Computed values

compound  system  functional  remark  net spin moment (charge state +1) [μB]  largest Hirshfeld spin of one atom, on Si (charge state +1) [μB]
O vacancy plus 2 H close to the interface between SiO₂ and 4H-polytype SiC(112̄0)  in the amorphous SiO₂, 0.6 Å away from interface 1  DFT-HSE06  one site in one model; the passivant doesn't stay bonded at the defect; the defect moves or rebonds away from this site  1  0.44